First-principles data

According to rSCAN, 2H-SiC (space group P63mc) (started as wurtzite) (remark: doubtful: it includes the strain energy of another functional's geometry) has a ΔE (vs. R3m phase) of 3.97 meV atom⁻¹.